1. Zr2AuC (P63/mmc): r2SCAN+rVV10 average DOS within approximately ±0.4 eV of the Fermi level 0.663 states/eV per atom
2. ScCoAl5 (P4/mmm), Mn on the Co site (Mn_{Co}), 1 out of 4: LDA average DOS within approximately ±0.4 eV of the Fermi level 0.396 states/eV per atom